RPBE at r²SCAN's lattice gives substitutional C on the Al site neighboring a missing Al atom in α-Al₂O₃ (C3 geometry, q = -2) an average distance between the defect C atom and 3 neighboring O atoms of 1.296 angstrom.
RPBE at r²SCAN's lattice predicts that substitutional C on the Si site neighboring a missing Si atom in α-quartz SiO₂ (C1 geometry, q = 0) (remark: may depend on the cell's size and k-points) has an average distance between the defect C atom and 3 neighboring O atoms of 1.387 angstrom and a minimum O-O bond distance at the defect site of 1.413 angstrom.